Simulation summary

Cd₅Zn₃Se₂Te₆ (R3m) by r2SCANh => calculated largest energy gap near the Fermi level 1.108 eV, calculated HOMO-LUMO energy gap ΔE_HL 1.108 eV